Calculated properties

r2SCAN+rVV10 gives C22H32Na2O16 (space group P-1) a volume of 9.1 Å³ per atom. r²SCAN gives Be4TcTi (space group F-43m) a volume of 10.2 Å³ per atom. r²SCAN gives Al4Zr2HfC6 (space group R-3m) a volume of 12.1 Å³ per atom. r²SCAN gives In4MgSc3 (space group I4/mmm) a volume of 22.1 Å³ per atom. r²SCAN predicts that IrInSc2O8 (space group Cmmm) has a volume of 12.1 Å³ per atom. r²SCAN predicts that BiSc2P (space group P63/mmc) has a volume of 22.6 Å³ per atom. r²SCAN gives Cr3NiPt12 (space group P4/mmm) a volume of 14.7 Å³ per atom. r2SCAN+rVV10 gives KSbSeS (space group P-1) a volume of 30.4 Å³ per atom. r2SCAN+rVV10 gives LiNa2RbI4 (space group Cmcm) a volume of 35.7 Å³ per atom. r²SCAN predicts that Y6ZnSe5 (space group C2/m) has a volume of 24.3 Å³ per atom. r²SCAN gives CrVB3 (space group Cmcm) a volume of 8.0 Å³ per atom. r²SCAN predicts that Zr5Fe6Al (space group Immm) has a volume of 16.4 Å³ per atom. r²SCAN predicts that Ni4La11Si6 (space group C2/m) has a volume of 26.0 Å³ per atom. r2SCAN+rVV10 gives Bi4Zr5 (space group I4/m) a volume of 27.0 Å³ per atom. r²SCAN gives Ir5NiFe4 (space group C2/m) a volume of 13.2 Å³ per atom. r²SCAN predicts that HoCo4B (space group P6/mmm) has a volume of 12.2 Å³ per atom.